Calculated properties

compound  symmetry  case  functional  result
ZrNi₄Ga  F4̄3m  Pb substitutional on Ga (Pb_Ga), 1 in 4  MS0  average DOS within approximately ±0.4 eV of the Fermi level 0.729 states/eV per atom
CsLi₂Sb  Pmmn  (100) surface plane, 9.5 Å film  PBEsol  ionization potential (IP) 3.4 eV